Calculated properties

Calculations on a surface Cu atom (bonded to 8 Cu, and to O of the adsorbate; 0.1 Å above the adsorbate-free surface's top heavy atom; one of 4 alike) beside intact adsorbed O2 on bare Cu(100) slab (coverage 0.99 × 10¹⁴ cm⁻²) with PBEsol ΔSCF on r2SCAN+rVV10 geometries yield a Cu 2p3/2 core-level binding energy (CLBE, Fermi-level reference, aligned to one measured peak) of 932.34 eV and a Cu 2p3/2 BE shift from the substrate signal of -0.47 eV.